We ran PBEsol on Sc5FeS6 (space group #162) (remark: not the ground state) and found that its aggregate shear-wave velocity V_S is 3.906 km s⁻¹ and its elastic Debye temperature θ_D is 505.3 K. When Nb3Sb (space group #223) is calculated with r2SCAN, the DOS within ~0.2 eV of E_F is 0.543 states/eV per atom. When SrAg2GaSn (space group #44) is calculated with rev-vdW-DF2, the average volume per atom is 23.4 Å^3/atom. When CdHg3SeS2Te (space group #8) is calculated with HSE12+SOC, the hole effective mass (harmonic mean over directions) is 0.119 m_e and the mixing energy relative to CdHg3Se3Te and CdHg3S3Te in the R3m structure is 2.674 meV/atom. We ran r2SCAN on Zn2HgO3 (space group #166) and found that its formation energy from the elements is -1.14 eV/atom. We ran r2SCAN on PdAu2Zn2 (space group #166) (remark: without LO-TO splitting) and found that its highest optical phonon frequency at Γ is 179 cm-1. When Ti2Mo2S5Te3 (space group #156) (uniaxial strain ∥ [1-100]: +0.75%) is calculated with LDA, the theoretical band gap is 0.00 eV. When K2NaIrH6 (space group #225) is calculated with r2SCAN (remark: without LO-TO splitting), the highest optical phonon frequency at Γ is 2039 cm-1. We ran r2SCAN on PbO2 (space group C2/m) (+1% uniaxial strain along [010]) and found that its elastic strain energy is 0.729 meV/atom and its applied uniaxial stress (σ > 0 for tension) is 1.538 GPa. We ran r2SCAN on Sn2Si3Ge3 (space group #6) and found that its DOS within ~0.4 eV of E_F is 0.039 states/eV per atom, its highest zone-center phonon frequency of the computed cell is 382.0 cm-1 and its mixing energy relative to SnGe3 and SnSi3 in the R3m structure is 18.73 meV/atom. When LaAgSi (space group #109) (ε_biax = +1.2% in the (001) plane) is calculated with PET-MAD-S 1.6 (machine-learned potential), the average volume per atom is 24.0 Å^3/atom. We ran PBEsol on CaTiGa (space group P4/nmm) (remark: without LO-TO splitting) and found that its highest optical phonon frequency at Γ is 251 cm-1. We ran PBEsol on BeGeN2 (space group I-42d) and found that its average volume per atom is 9.2 Å^3/atom. When BrF5 (space group Cmc21) (at 3 GPa) is calculated with HSE06+D3(BJ), the theoretical direct band gap is 5.626 eV. We ran PBEsol on AlB2PAs2 (space group #44) (uniaxial strain ∥ [010]: +3.6%) and found that its average volume per atom is 16.0 Å^3/atom. We ran PBEsol on MgTaRh2 (space group #123) and found that its ρ × λ (directional average) is 8.856 10⁻¹⁶ Ω m², its basal-plane resistivity scaling figure of merit (ρ_0λ) is 10.73 10⁻¹⁶ Ω m², its c-axis resistivity–mean free path product is 6.561 10⁻¹⁶ Ω m², its Poisson's ratio (Voigt–Reuss–Hill average) is 0.312, its longitudinal wave speed c_L in a polycrystal is 4.366 km s⁻¹ and its aggregate shear-wave velocity V_S is 2.283 km s⁻¹.